First-principles data

## CsScHgF6 in P312, neutral H interstitial, 27-atom cell, from the pure elements
r2SCAN meta-GGA results
formation energy: 0.43 eV

## ordered Ta0.125Nb0.875As0.375P0.625 in No. 5, neutral phosphorus vacancy (VP) (site 3 of 3), 32-atom supercell, elemental reference states
SOGGA results
remark: doubtful: it includes the strain energy of another functional's geometry
formation energy: 5.03 eV

## Mo3Ta in No. 129, titanium substitutional on tantalum (TiTa), substitution level 1/8
r2SCAN meta-GGA results
density of states within about 0.4 eV of the Fermi energy: 0.441 states/eV per atom

## GaIr2Ni in No. 225, ruthenium substitutional on iridium (RuIr), substitution level 1/16
r2SCAN meta-GGA results
substitutional energy: 0.03 eV

## Mg2Pd4YZn in No. 166, neutral zinc vacancy (VZn), simulation box of 32 atoms
MS-B86bl results
density of states within about 0.4 eV of the Fermi energy: 0.422 states/eV per atom

## ZnGaAsS in R3m, Sn substituting for Ga, 1 in 13
r²SCAN+D3(BJ)-ATM+SOC results
remark: doubtful: it includes the strain energy of another functional's geometry
substitutional energy: 2.04 eV

## Ti5WCo4 in P4/mmm, (101) surface, 11.8 Å film
DFT (PBEsol) results
workfunction: 4.20 eV

## Au8Ir in No. 139, copper substitutional on gold (CuAu) (next to 11 Au and 1 Ir), Cu doping level: 12.5%
PBEsol+SOC results
density of states within about 0.4 eV of the Fermi energy: 0.569 states/eV per atom

## CaGaSiSr in No. 38, lanthanum substitutional on calcium (LaCa), substitution level 1/7
HSE06 hybrid DFT results
substitutional energy: -0.44 eV

## AgCd2InS4 in No. 121, aluminum substitutional on indium (AlIn), substitution level 1/5
HSE06 hybrid DFT results
theoretical largest gap near EF: 1.870 eV
theoretical energy gap between occupied and unoccupied states: 1.870 eV

## AgAuMn(100) surface in No. 107, thickness t = 8.3 Å
DFT (PBEsol) results
avg. NN distance rNN: 2.692 Å
z_max − z_min of the slab's atomic positions: 6.766 Å
closest atom–atom distance: 2.650 Å

## AuLa2Rh3 in No. 166
HSE12s results
density of states within about 0.4 eV of the Fermi energy: 0.541 states/eV per atom

## AgBiO8W2 in No. 12, neutral oxygen vacancy (VO) (site 2 of 5), 24-atom supercell, elemental reference states
DFT (PBEsol) results
formation energy: 3.92 eV

## Al2MgSe4 in No. 166, atomically thin sheet, 2L
HSE06+D3 results
cleavage energy: 0.19 J/m^2

## Br4Te in No. 2
rVV10 results
lattice parameter a: 6.855 Å
length of lattice vector b: 7.338 Å
c lattice constant: 7.339 Å

## Al4Pd11Pt in No. 38
r2SCAN meta-GGA results
R(589 nm): 61.65 %
refractive index at 589 nm: 3.464
optical extinction coefficient at a wavelength of 589 nm: 4.025
refractive index at 193 nm: 1.379
optical extinction coefficient at a wavelength of 193 nm: 1.497

## ScZn2 in No. 194, neutral scandium vacancy (VSc), 36-atom host supercell, Zn-rich regime
r2SCAN meta-GGA results
formation energy: 0.51 eV

## TaNbW2 in P4/mmm, Hf substituting for Ta, 1 in 8
r²SCAN+SOC results
substitutional energy: 0.76 eV

## CrGa3Rh4 in No. 166, neutral rhodium vacancy (VRh) (14-fold site), simulation box of 32 atoms
DFT (PBEsol) results
density of states within about 0.4 eV of the Fermi energy: 0.602 states/eV per atom
spin polarization near EF: 48.85 %
cell spin magnetic moment: 12.28 Bohr magnetons
maximum local spin moment: 3.002 Bohr magnetons

## Sc5Ir3 in P-1, neutral Ir vacancy (9-fold site), 32-atom cell
r2SCAN meta-GGA results
average outward displacement of the defect's nearest neighbors: 0.069 Å
largest displacement of a host atom: 0.208 Å

## PtPd4Ni4 in I4/mmm
PBEsol+DMFT results
maximum long-time d-shell magnetic moment in the paramagnetic phase: 0.568 Bohr magnetons
max. instantaneous d moment: 1.058 Bohr magnetons

## AuTa3 in No. 123
HSE03 results
theoretical band gap Eg: 0.00 eV
measured: AuTa3 (A15, Pm-3n): band gap 0 eV (a metal, no gap)

## Cu2Mg3Rh, thin film exposing the (110) face, t ≈ 9 Å, outermost Mg atoms replaced with In
HSE06 hybrid DFT results
theoretical band gap Eg: 0.00 eV

## CsMgRbSn in No. 38
HSE06 hybrid DFT results
lattice parameter a: 6.835 Å
length of lattice vector b: 11.90 Å
c lattice constant: 9.094 Å

## NiScTi(001) surface in No. 62, thickness t = 7.3 Å
HISS results
remark: doubtful: it includes the strain energy of another functional's geometry
surface energy: 2.03 J/m^2

## In2Mg9Sn in No. 123, silver substitutional on magnesium (AgMg) (site 1 of 4), substitution level 1/36
r2SCAN meta-GGA results
substitutional energy: 0.11 eV

## Ba2GaPSn in No. 2, neutral barium vacancy (VBa) (3-fold site), simulation box of 30 atoms
r2SCAN meta-GGA results
average outward displacement of the defect's nearest neighbors: 0.085 Å
largest displacement of a host atom: 0.136 Å

## ordered Na0.8Li0.2I in No. 71
r²SCAN+D4 results
theoretical direct gap Eg,dir: 4.554 eV

## PuBr3-type Br3Nd
rVV10+U results
maximum local spin moment: 2.883 Bohr magnetons

## CoAlGe in P4/nmm, (100) surface, 7.8 Å film
DFT (PBEsol) results
theoretical band gap Eg: 0.00 eV

## KCO2H in No. 63
HSE06 hybrid DFT results
theoretical direct gap Eg,dir: 6.218 eV

## CoGe2Ni(010) surface in No. 31, thickness t = 5.3 Å
DFT (PBEsol) results
density of states within about 0.2 eV of the Fermi energy: 1.019 states/eV per atom